DFT results

compound	space group	system	functional	remark	thermopower S with 1e+18 carriers/cm³ at 600 K [μV/K]	thermopower S with 1e+19 carriers/cm³ at 600 K [μV/K]	thermopower S with 1e+20 carriers/cm³ at 600 K [μV/K]	thermopower S with 1e+21 carriers/cm³ at 600 K [μV/K]
CdZn3Se4	P-43m	holes	r2SCAN + SOC	-	617	420	232	96
anosovite-type Ta3N5	-	n-type carriers	r2SCAN + SOC	-	-578	-381	-197	-72
AgVF6	C2/m, No. 12	holes	HSE06 + SOC	-	796	598	400	212
BaAg2SiTe3S	Cm, No. 8	holes	r2SCAN + SOC	The undoped crystal's own electrons and holes change the coefficient by 10 μV/K or more up to 10¹⁸ per cm³ at 900 K, and the second set's often at heavier doping and lower temperature too. Those values hang on the gap, and on giving electrons and holes the same relaxation time. r2SCAN usually makes a gap too narrow. HSE06 gives these bands a gap of 1.28 eV	481	286	122	67